First-principles data

rev-vdW-DF2 predicts that single Ag atom on free-standing monolayer 1H-TaS2 with a single Ta vacancy (at the site where it adsorbs) (remark: the same calculation in r2SCAN+rVV10 missed its lab check) has a distance from the sheet's mid-plane of 1.89 Å.
r2SCAN+rVV10 gives a C atom (in a molecule with no bond to the surface; bonded to O and Co; one of 2 alike) of intact adsorbed CoCp(CO)2 on non-crystalline SiO2 carrying 4.1 OH per nm² of surface (at a coverage of 0.69/nm²) (remark: one small patch, and a learned potential made the glass; the surface is metastable, as it has a lower form) a bond length C-O of 1.15 Å, a bond length C-Co of 1.72 Å and a height above the adsorbate-free surface's top heavy atom of 1.2 Å.
rev-vdW-DF2 gives the band of the O-H stretch of weakly hydrogen-bonded OH bonded to two Hf (one mode per cell) at the reacting site after the step OH* + aniline → NHPh* + H2O on hydroxylated monoclinic HfO2(-111), with 2.3 terminal OH and 2.3 bridging OH per nm² (1.3 nm² cell) (remark: not checked against measurements; the product may have lower forms) an infrared intensity (per cell, field normal to the surface) of 30 km/mol.
transition-state theory on r2SCAN+rVV10 gives the reaction O-H* + CoCp2 → O-Co(C5H5)* + CpH (CoCp2 = bis(cyclopentadienyl)cobalt) on TiN(111) covered by a complete O layer continuing the N sublattice, with H on one third of the O atoms (0.93 nm² supercell, gas pressure 10 Pa) (remark: this method missed its lab check on sticking probabilities; from a constrained structure, not a true saddle; with estimated vibrations) a log10 of the net rate per site in s⁻¹, ignoring competing reactions (150 °C) of 0.9, a log10 of the net rate per site in s⁻¹, ignoring competing reactions (250 °C) of 0.7, a log10 of the net rate per site in s⁻¹, ignoring competing reactions (350 °C) of 0.6 and a log10 of the net rate per site in s⁻¹, ignoring competing reactions (450 °C) of 0.5.
r2SCAN on r2SCAN+rVV10 geometries predicts that the reaction Ti-O + H2O → Ti-OH + H-O of one molecule with one Ti-O bond in TiSi2O6 in the amorphous state (at a representative 1.8 Å Ti–O bond, with the attacked Ti coordinated by 5 O, and the leaving O by 1 Si and 1 Ti at 123° to that bond) (remark: the same calculation in r2SCAN+rVV10 missed its lab check on reaction energies; a learned potential made the glass; other bonds change too; the search is unsure in glasses with a metal; the attacked bond doesn't fully break) has a reaction energy (from the free gas and the empty glass, negative if favourable) of 0.07 eV.
HSE06 predicts that CaPtSb (Pnma) (r²SCAN geometry, b < a < c setting) has a mean Fermi velocity of 6.90 ×10⁵ m/s.
r2SCAN (VASP) gives Ta_Al at the (111) APB in Al3Sc (Pm-3m) (shift vector (1/2)[1-10], taking its bulk site as zero) (remark: not checked against measurements) a site energy (1.1 Å from the fault's middle, beside 8 Al and 4 Sc) of -0.196 eV, a site energy (1.1 Å from the fault's middle, beside 9 Al and 3 Sc) of -1.440 eV, a site energy (3.5 Å from the fault's middle, beside 4 Sc and 8 Al) of 0.110 eV and a site energy (10.6 Å from the fault's middle, beside 4 Sc and 8 Al) of 0.013 eV.
transition-state theory on RPBE with PBEsol's prefactor predicts that a single Co adatom on Cu(100) with Mn in a quarter of its top layer (remark: not checked against measurements; the added element's arrangement is assumed; the prefactor is assumed, and may be tenfold off) has a rate per path of exchange with a surface atom (25 °C) of 2.6 s⁻¹, a rate per path of exchange with a surface atom (100 °C) of 740 s⁻¹, a rate per path of exchange with a surface atom (250 °C) of 470000 s⁻¹ and a rate per path of exchange with a surface atom (400 °C) of 1.7e+07 s⁻¹.
r2SCAN gives an In atom (neighbours O at 2.15, 2.16, 2.19, 2.22, 2.27 and 2.29 Å; nearest metal Ga at 2.99 Å; 7.05 Å from the defect) at an O vacancy holding one H (charge 0; as H on metal; the missing O was bonded to 1 In and 2 Ga; nearest metals Ga at 1.9 Å, Ga at 1.9 Å, Zn at 3.0 Å, Ga at 3.1 Å and Ga at 3.2 Å) in amorphous In-Ga-Zn-O (In:Ga:Zn = 1:2:1) (remark: not checked against measurements; a learned potential made the glass; this method's Ga and In couplings were 30 to 70% too small in two measured radicals; the isotropic part lacks core polarization; this form is never the stable one in HSE06) an isotropic ¹¹⁵In hyperfine coupling of 178 MHz, a principal ¹¹⁵In hyperfine value (smallest in size) of 174 MHz, a principal ¹¹⁵In hyperfine value (middle in size) of 174 MHz and a principal ¹¹⁵In hyperfine value (largest in size) of 185 MHz.
r2SCAN on r2SCAN+rVV10 geometries predicts that a freestanding (100)-oriented rutile SnO2 (P42/mnm) film 6 cation layers thick (lattice relaxed parallel to the surface, original as-cut areas, both faces bare) (remark: not checked against measurements) has a surface energy (mean of both faces) of 1.41 J/m2, an energy relative to the bulk rutile (P42/mnm) phase of 446.2 meV per cation and a magnitude of the difference between its faces' vacuum levels of 0.00 eV.
LAK on r2SCAN geometries predicts that an O atom (bonded to 2 In, 1 Ga and 1 Zn; 3.29 Å from the defect) at an O vacancy (charge +2; the missing O was bonded to 1 Ga and 3 Zn; nearest metals Zn at 2.1 Å, Zn at 2.6 Å, Zn at 2.7 Å, Ga at 2.9 Å and In at 3.5 Å) in InGaZnO4 in the amorphous state (remark: such values missed their lab check; a learned potential made the glass) has a quadrupole coupling C_Q of ¹⁷O of 2.37 MHz.
PBEsol predicts that the Σ9 (110)/(-7-78)[1-10] asymmetric tilt grain boundary in bcc W (remark: not checked against measurements) has a work of separation of 4.75 J/m².